{"compound": "α-quartz SiO2", "system": "(Mg_Si + Ga_Si) complex, minimum-energy configuration at every charge state", "method": "DD-r2SCAN", "remark": "depends on the cell's size; not checked against measurements", "charge-state -1 relaxation volume, Fermi level pinned to the valence band edge [Å3]": 30.6, "relaxation volume ΔV_rel of the -1 charge state, Fermi energy at the conduction band edge [Å3]": 9.9, "linear strain dependence of the formation energy under in-plane biaxial tension on (001), defect charge -1, Fermi level pinned at the valence band edge [meV/%]": -192, "strain sensitivity of the defect formation energy under [100] uniaxial tensile stress, signed minimum over orientations (q = -1, Fermi level at VBM) [meV/%]": -113, "formation energy change per unit tensile strain under [100] uniaxial stress, highest value over orientations, q = -1, EF at the valence band maximum [meV/%]": -24}
{"compound": "bulk diffusion of H in fcc Ir", "method": "RPBE", "remark": "the same calculation in r2SCAN missed its lab check", "substitutional H energy relative to the most stable H site there [eV]": 0.70, "energy of the H interstitial relative to the lowest-energy H configuration there [eV]": 0.00}
{"compound": "V_Si defect in the near-interface region of SiO2-on-Si0.75Ge0.25(110) with Si0.75Ge0.25 pseudomorphically strained to Si", "system": "at a depth of 6.7 Å in the Si0.75Ge0.25 from interface 1, with 2 Ge + 2 Si as nearest neighbors", "method": "HSE06 hybrid DFT", "remark": "one site in one model; this method missed its lab check", "ε(0/-1) − E_VBM, Si0.75Ge0.25 [eV]": 0.55, "depth of the (0/-1) level below the Si0.75Ge0.25 conduction band minimum [eV]": 0.35, "Et − Ev (0/-1), a-SiO2 [eV]": 4.37, "(0/-1) charge transition level below the CBM of amorphous SiO2 [eV]": 3.10, "ε(-1/-2) − E_VBM, Si0.75Ge0.25 [eV]": 0.82, "depth of the (-1/-2) level below the Si0.75Ge0.25 conduction band minimum [eV]": 0.08}
{"compound": "otherwise bare Ge(001)-(2×1)", "system": "reaction GeCl3* → GeCl2* + Cl* (decomposition of an adsorbed fragment; the group's Cl moves to a surface Ge atom that is two bonds from its site, and its Ge atom bonds to a surface Ge atom that is two bonds from its site) at the two atoms of one dimer (Ge-GeCl3 and Ge-Cl), 2.56 nm² supercell", "method": "RPBE//r2SCAN+rVV10", "remark": "not checked against measurements", "reaction energy to the product, at the best site found [eV]": -0.35}
{"compound": "amorphous GaZnO_x (Ga/Zn = 5/1)", "system": "O atom (bonded to 3 Ga; to 2 Ga without the defect; 3.01 Å from the defect) at an O vacancy (charge 0; the missing O was bonded to 3 Ga; nearest metals Ga at 1.3 Å, Ga at 1.4 Å, Ga at 3.0 Å, Ga at 3.2 Å and Ga at 3.5 Å)", "method": "r2SCAN meta-GGA", "remark": "not checked against measurements; a learned potential made the glass; includes a lasting rearrangement of the glass; with the core hole its sign may differ", "ΔEB(O 1s, initial state) with respect to the pristine-film O average [eV]": -0.49, "O 1s binding energy shift without final-state effects, relative to the same atom in the absence of the defect [eV]": -0.07}
{"compound": "product complex of the gas-phase oxygen transfer NbHCp2 + N2O → NbH(O)Cp2 + N2", "system": "spin multiplicity 3", "method": "PBE0-D3(BJ)//ωB97X-D3(BJ)", "remark": "not checked against measurements", "enthalpy relative to the separated reactants at 298 K [kJ mol⁻¹]": -139.2}
{"compound": "H_i defect in amorphous In-W-Zn oxide, cation ratio In:W:Zn = 3:1:2", "system": "structure 5, 155 atoms per cell, EF = EC, μ = ½E(H2)", "method": "r2SCAN meta-GGA", "remark": "a learned potential made the glass; the activation energy is too high, to judge by measurements on In-Ga-Zn oxides", "combined formation (lowest) and long-range migration energy, E_f + Eb, in the +1 charge state [eV]": 0.48}
{"compound": "monoclinic HfO2", "space_group": "P21/c", "system": "(Ta_Hf + Lu_Hf) complex, charge +1, spin 1/2, about C1 symmetry, nucleus: O with 1 Ta at 1.91 Å, 1 Hf at 2.19 Å and 1 Lu at 2.20 Å, 2.85 Å from the atom with the most spin", "method": "HSE06 hybrid DFT", "p-orbital spin population in the atom's PAW sphere [electrons]": 0.023}
{"compound": "O vacancy near the interface of an amorphous Al2O3 layer on a MoS2 monolayer", "system": "4.8 Å deep in amorphous Al2O3 from interface 2, site coordinated to 3 Al, EF = 0 measured from the VBM of 1L MoS2, molecular O2 reference", "method": "HSE06+D3(BJ)", "remark": "one site in one model; a lower structure may be missing; not checked against measurements", "defect formation energy E_f for q = +2 [eV]": 0.74}
{"compound": "bilayer of HfSSe (Se-Hf-S from the bottom) on HfSSe (S-Hf-Se from the bottom) sliding from AbC AcB to AbC BaC stacking", "system": "site letters run upward through the stack, cations lowercase and anions uppercase", "method": "DFT-LDA", "remark": "not checked against measurements", "in-plane lattice constant held at the single-layer value [Å]": 3.618, "change in the electrostatic potential step (top vacuum minus bottom vacuum) [mV]": -233.0, "out-of-plane 2D switchable polarisation (magnitude of ΔPz/2) [pC/m]": 1.031, "interlayer slip barrier [meV per unit cell]": 13.54, "interlayer slip barrier per unit interface area [meV Å⁻²]": 1.194, "maximum interfacial shear stress between the sliding layers [MPa]": 291}
{"compound": "the reaction SiHF3* → SiHF2* + F* on Rh(100)", "method": "optB88-vdW//rev-vdW-DF2", "remark": "not checked against measurements", "ΔE_rxn (species adsorbed separately) [eV]": 0.41}
{"compound": "W lattice self-diffusion", "method": "DFT (PBEsol)", "remark": "the same calculation in r2SCAN missed its lab check", "migration barrier of the W vacancy [eV]": 1.76}
{"compound": "CH3C(CH2)NC(CH2)NC(CH2)CH3 on Al/Cu-terminated η2-CuAl(001) (axis setting b < c < a)", "method": "RPBE//rev-vdW-DF2", "remark": "the same calculation in rev-vdW-DF2 missed its lab check", "formation energy relative to CH4(g), NH3(g) and H2(g) [eV]": 10.03}
{"compound": "ordered In0.25Al0.75As", "space_group": "P-43m", "system": "Pb_Al center, atomically ordered alloy", "method": "HSE06 hybrid DFT", "remark": "this method missed its lab check", "maximum stable charge state [e]": 1, "lowest stable charge state q [e]": -1}
{"compound": "wurtzite AlN", "space_group": "P63mc", "system": "Se_N center, charge 0, spin 1/2, about Cs symmetry, nucleus: Al with 4 N at 1.90 to 1.92 Å and 1 Al at 2.64 Å, 2.64 Å from the atom with the most spin, mean of 2 alike", "method": "r2SCAN on HSE06 geometries", "e²qQ/h of ²⁷Al [MHz]": 2.25, "∫(ρ↑ − ρ↓) dV over the atom's Voronoi cell [electrons]": 0.107}
{"compound": "In-Ga-Zn oxide (amorphous, 3:2:1 metal atomic ratio)", "system": "Zn atom (bonded to 5 O at 1.90 to 2.33 Å), pristine structure from quench run 6", "method": "LAK on r2SCAN geometries", "remark": "such values missed their lab check; a learned potential made the glass", "⁶⁷Zn C_Q [MHz]": 22.9}